{"formula": "trigonal Cl6InNaPa", "sg": "P-31c", "xc": "r2SCAN+rVV10", "remark": "has imaginary modes", "most imaginary phonon frequency [cm-1]": -15, "highest phonon frequency [cm-1]": 296}
{"formula": "orthorhombic InLaMnTe3", "sg": "Cmcm", "xc": "r2SCAN+rVV10", "remark": "has imaginary modes", "most imaginary phonon frequency [cm-1]": -15, "highest phonon frequency [cm-1]": 205, "highest longitudinal phonon frequency at gamma [cm-1]": 204}
{"formula": "tetragonal CaHfO3 (calcium hafnium oxide)", "sg": "I4/mcm", "xc": "DFT-r2SCAN", "remark": "has imaginary modes", "most imaginary phonon frequency [cm-1]": -168, "highest phonon frequency [cm-1]": 851}
{"formula": "monoclinic As2O8SiSr", "sg": "C2/m", "xc": "DFT-r2SCAN", "remark": "has imaginary modes", "most imaginary phonon frequency [cm-1]": -48, "highest phonon frequency [cm-1]": 1028, "highest longitudinal phonon frequency at gamma [cm-1]": 1028}
{"formula": "rhombohedral CoCu2S8Sn3", "sg": "R-3m", "xc": "DFT-r2SCAN", "remark": "has imaginary modes", "most imaginary phonon frequency [cm-1]": -65}
{"formula": "orthorhombic perovskite calcium titanium trioxide", "xc": "DFT-r2SCAN", "remark": "has imaginary modes", "most imaginary phonon frequency [cm-1]": -33, "highest phonon frequency [cm-1]": 813}
{"formula": "orthorhombic Ca2InO5Sc", "sg": "Cmc2_1", "xc": "DFT-r2SCAN", "remark": "has imaginary modes", "most imaginary phonon frequency [cm-1]": -63, "highest phonon frequency [cm-1]": 728, "highest longitudinal phonon frequency at gamma [cm-1]": 728}
{"formula": "monoclinic Li5NbO5", "sg": "C2/m", "xc": "DFT-r2SCAN", "remark": "has imaginary modes", "most imaginary phonon frequency [cm-1]": -19, "highest phonon frequency [cm-1]": 852, "highest longitudinal phonon frequency at gamma [cm-1]": 822}
{"formula": "orthorhombic AgPS", "sg": "Pnma", "xc": "DFT-r2SCAN", "remark": "has imaginary modes", "most imaginary phonon frequency [cm-1]": -29, "highest phonon frequency [cm-1]": 527, "highest longitudinal phonon frequency at gamma [cm-1]": 527}
{"formula": "ZnScVO4", "sg": "C2/m", "xc": "r2SCAN+U", "remark": "has imaginary modes", "most imaginary phonon frequency [cm-1]": -384, "highest phonon frequency [cm-1]": 680, "highest longitudinal phonon frequency at gamma [cm-1]": 674}
{"formula": "rhombohedral As2S2Se", "sg": "R-3m", "xc": "r2SCAN+rVV10", "remark": "has imaginary modes", "most imaginary phonon frequency [cm-1]": -99, "highest phonon frequency [cm-1]": 327}
{"formula": "Sr2Pb2EuCu3O8", "sg": "P4/mmm", "xc": "DFT-r2SCAN", "remark": "has imaginary modes", "most imaginary phonon frequency [cm-1]": -159}
{"formula": "tetragonal ordered SrZr0.5Ti0.5O3", "sg": "I4/m", "xc": "DFT-r2SCAN", "remark": "has imaginary modes", "most imaginary phonon frequency [cm-1]": -31, "highest phonon frequency [cm-1]": 820}
{"formula": "monoclinic Ba2CuO7Si2", "xc": "DFT-r2SCAN", "remark": "has imaginary modes", "most imaginary phonon frequency [cm-1]": -40, "highest phonon frequency [cm-1]": 1042, "highest longitudinal phonon frequency at gamma [cm-1]": 1042}
{"formula": "monoclinic MgO8S2Sn", "sg": "C2/m", "xc": "DFT-r2SCAN", "remark": "has imaginary modes", "most imaginary phonon frequency [cm-1]": -81, "highest phonon frequency [cm-1]": 1288, "highest longitudinal phonon frequency at gamma [cm-1]": 1288}
{"formula": "NaCo2Mo2O10H3", "sg": "C2/m", "xc": "r2SCAN+U", "remark": "has imaginary modes", "most imaginary phonon frequency [cm-1]": -591, "highest phonon frequency [cm-1]": 3509, "highest longitudinal phonon frequency at gamma [cm-1]": 3509}
{"formula": "tetragonal CaCu2S4Sn", "sg": "I-42m", "xc": "DFT-r2SCAN", "remark": "has imaginary modes", "most imaginary phonon frequency [cm-1]": -15, "highest phonon frequency [cm-1]": 367, "highest longitudinal phonon frequency at gamma [cm-1]": 365}
{"formula": "orthorhombic La3NbO7", "sg": "C222_1", "xc": "DFT-r2SCAN", "remark": "has imaginary modes", "most imaginary phonon frequency [cm-1]": -64, "highest phonon frequency [cm-1]": 785, "highest longitudinal phonon frequency at gamma [cm-1]": 785}
{"formula": "monoclinic Ag4F7Sc", "sg": "C2/m", "xc": "DFT-r2SCAN", "remark": "has imaginary modes", "most imaginary phonon frequency [cm-1]": -32, "highest phonon frequency [cm-1]": 597, "highest longitudinal phonon frequency at gamma [cm-1]": 580}
{"formula": "trigonal AsCoNiO6", "sg": "P-31c", "xc": "r2SCAN+U", "remark": "has imaginary modes", "most imaginary phonon frequency [cm-1]": -209}
{"formula": "rhombohedral CuO2Pr", "sg": "R-3m", "xc": "DFT-r2SCAN", "remark": "has imaginary modes", "most imaginary phonon frequency [cm-1]": -11, "highest phonon frequency [cm-1]": 720, "highest longitudinal phonon frequency at gamma [cm-1]": 708}
{"formula": "tetragonal BaO2Y2", "sg": "I4/mmm", "xc": "r2SCAN+rVV10", "remark": "has imaginary modes", "most imaginary phonon frequency [cm-1]": -25}
{"formula": "tetragonal Ba2O4V", "sg": "I4/mmm", "xc": "r2SCAN+U", "remark": "has imaginary modes", "most imaginary phonon frequency [cm-1]": -49, "highest phonon frequency [cm-1]": 690, "highest longitudinal phonon frequency at gamma [cm-1]": 649}
{"formula": "orthorhombic CaGa2O4 (monocalcium gallate)", "sg": "Ama2", "xc": "DFT-r2SCAN", "remark": "has imaginary modes", "most imaginary phonon frequency [cm-1]": -52, "highest phonon frequency [cm-1]": 785, "highest longitudinal phonon frequency at gamma [cm-1]": 775}